First-principles data

Hf2N2Te (Immm) by HSEsol → average volume per atom 18.7 A^3/atom
PbTiO3 (Fd-3m) by r2SCAN+U → formation energy from the elements -2.35 eV atom⁻¹ [lab value: PbTiO3 (macedonite, P4mm): formation enthalpy -1198.7 kJ/mol (298.15 K)]